Simulation summary

When tricarbonyl(trimethylenemethane)ruthenium adsorbed on a full inhibitor layer of butylphosphonic acid (bound by BuPO3H2 + OH* → PC4H10O3* + H2O; 4.5 per nm²), less one molecule per cell, on hydroxylated m-ZrO2(-111) slab carrying 4.5 bridging OH per nm² (1.33 nm² supercell) is calculated with rev-vdW-DF2//r2SCAN+rVV10 (remark: not checked against measurements; the reference layer relaxed to a lower form), the ΔE_ads for the molecularly adsorbed state (negative = stable) is -0.46 eV. When Al(CH3CH(CH2)CH3)F2 adsorbed on Al-terminated Al3Ti(110) is calculated with rev-vdW-DF2, the adsorption zero-point energy difference, adsorbed minus free state is -0.01 eV, the sum of net atomic Bader charges over the adsorbate is -1.04 e, the work function shift on adsorption at 1 adsorbate per 1.4 nm² is 0.12 eV and the wavenumber of the stiffest harmonic adsorbate mode is 2994 cm^-1. We ran rev-vdW-DF2 on the Si-terminated NbSi2(10-12) slab with Ag substituted at one Si site 4.1 Å below the surface (remark: this method missed its lab check on pure metals) and found that its reaction energy ΔE for host + Ag(s) → Ag-substituted host + Si(s) is 2.38 eV. We ran RPBE//rev-vdW-DF2 on the reaction Ir(C2H4)2(Cp)* → Ir(cyclo[CCHCHCHCH])(C2H4)2* + H* on Ir(211) precovered with 5.5 H per nm² (surface cell area 1.82 nm²) (remark: the reactant is unbound in this method, so this means little) and found that its ETS − EIS, with the adsorbed reactant as initial state is 1.00 eV.